First-principles data

Crystal, Case, Functional, Remark, Result
N diffusion along the Rh(111)/β-Si3N4(0001) coincidence interface, "periodic interface cell with 25:3 surface cells, 30° between the lattices, Si3N4 strain 2% × 2%", r²SCAN, this method missed its lab check; an idealized interface, "energy difference between substitutional N and the most stable state of N there 0.99 eV; relative energy of interstitial N, referenced to the most stable N state there 0.00 eV"
grain-boundary diffusion of N along the (10-11)[1-210] symmetric tilt boundary of hcp Ti, -, PBEsol, the same calculation in r2SCAN missed its lab check, "energy difference between substitutional N and the most stable state of N there 1.43 eV; relative energy of interstitial N, referenced to the most stable N state there 0.00 eV"
interfacial diffusion of N at the Cu(111)/Ru(0001) coincidence interface, "surface cell ratio 13:12, misorientation 16.1°, Ru strain ε1 = -2.7%, ε2 = -2.7%", RPBE, "the same calculation in r2SCAN missed its lab check; an idealized interface; metastable, as the host can rebuild around the defect", energy difference between substitutional N and the most stable state of N there 0.67 eV